DFT (PBEsol) gives the (100) surface plane of AlCo<sub>2</sub>Pt (space group I4/mmm, no. 139) (7.3 Å thick film) a calculated bandgap of 0.00 eV.